crystal	space group	functional	result
cubic ZrW2O8	P213	r²SCAN	mean atoms-in-molecules (AIM) charge on Zr 2.80 e; mean atoms-in-molecules (AIM) charge on W 3.03 e; mean atoms-in-molecules (AIM) charge on O -1.11 e
orthorhombic ReGa5	Cmce	r²SCAN	mean atoms-in-molecules (AIM) charge on Re -0.76 e; mean atoms-in-molecules (AIM) charge on Ga 0.15 e
monoclinic Pb2Nb2O3(SeO3)4	C2/c	r²SCAN	mean atoms-in-molecules (AIM) charge on Pb 1.52 e; mean atoms-in-molecules (AIM) charge on Nb 2.89 e; mean atoms-in-molecules (AIM) charge on Se 2.10 e; mean atoms-in-molecules (AIM) charge on O -1.15 e
tetragonal Fe3CuAl4	P4/mmm	r²SCAN	mean atoms-in-molecules (AIM) charge on Fe -1.70 e; mean atoms-in-molecules (AIM) charge on Cu -1.30 e; mean atoms-in-molecules (AIM) charge on Al 1.60 e
tetragonal Y2Co3NiAs4	P-4m2	r²SCAN	mean atoms-in-molecules (AIM) charge on Y 1.74 e; mean atoms-in-molecules (AIM) charge on Co -0.18 e; mean atoms-in-molecules (AIM) charge on Ni -0.16 e; mean atoms-in-molecules (AIM) charge on As -0.70 e
trigonal La14Co3Pt6	P3m1	r²SCAN	mean atoms-in-molecules (AIM) charge on La 1.17 e; mean atoms-in-molecules (AIM) charge on Co -1.53 e; mean atoms-in-molecules (AIM) charge on Pt -1.97 e
tetragonal BaSi2P2	P42mc	r²SCAN	mean atoms-in-molecules (AIM) charge on Ba 1.40 e; mean atoms-in-molecules (AIM) charge on Si 0.99 e; mean atoms-in-molecules (AIM) charge on P -1.69 e
orthorhombic Ba3Pt2Au	Cmmm	r²SCAN	mean atoms-in-molecules (AIM) charge on Ba 1.24 e; mean atoms-in-molecules (AIM) charge on Pt -1.36 e; mean atoms-in-molecules (AIM) charge on Au -1.01 e